First-principles data

HgTeSeS (No. 12) was studied in rVV10 (remark: doubtful: the cell and its end members may not have kept one structure), where its E_mix (ref. HgTeSe2 and HgTeS2, both C2/m) equals 4.005 meV atom⁻¹.
Within HSE06+D3, Hg2Te2Se3S (No. 8) (remark: doubtful: the cell and its end members may not have kept one structure) is found to have an E_mix (ref. HgTeSe2 and HgTeS2, both C2/m) of 3.811 meV atom⁻¹.